Computed values

r2SCAN+rVV10 predicts that a C atom (in C10H24MoN3; bonded to N and 3 C; one of 2 alike) of the adsorbed product of the step N-H* + Mo(NtBu)2(NMe2)2 → N-Mo(NtBu)2(NMe2)* + HNMe2 on (0001) face of beta-Si<sub>3</sub>N<sub>4</sub> bearing 6.0 NH<sub>2</sub> and 6.0 NH species per square nanometre (coverage = 0.67/nm2) (remark: the product may have lower forms) has a bond length C-N of 1.45 Å, a bond length C-C of 1.53 Å and a height above the adsorbate-free surface's top heavy atom of 3.4 Å.
r2SCAN+rVV10 predicts that a C atom (in C6H6N; bonded to N and 2 C) of the adsorbed product of the step OH* + aniline → NHPh* + H2O on (101)-oriented α-cristobalite SiO<sub>2</sub> with a single-silanol surface concentration of 4.9 × 10¹⁴ cm⁻² (coverage = 0.61/nm2) (remark: the product may have lower forms) has a bond length C-N of 1.39 Å, a bond length C-C of 1.40 Å and a height above the adsorbate-free surface's top heavy atom of 1.1 Å.